## plutonium iridium rhodium boride Pu₂Ir₃Rh₃B₄ in P6/mmm, superlattice, 1/1 stacking
HISS results
remark: doubtful: differences from other cells or methods may come from unequal k-meshes, smearings or other settings
total magnetic moment per atom: 1.0 μB per atom

## vanadium tin oxide VSnO₄ in Cmmm, superlattice, 1/1 stacking
optB86b-vdW+SOC results
total magnetic moment per atom: 0.2 μB per atom

## Co3Pt in Pmmn
MS-B86bl results
total magnetic moment per atom: 1.4 μB per atom

## LaZrMn₄ intermetallic in F-43m, superlattice, 1/1 stacking
PBEsol results
total magnetic moment per atom: 1.1 μB per atom